First-principles data

- spinel Cr2O4Zn: r2SCAN meta-GGA strain at the best simple match to Ni(001) that keeps its symmetry 16.3 %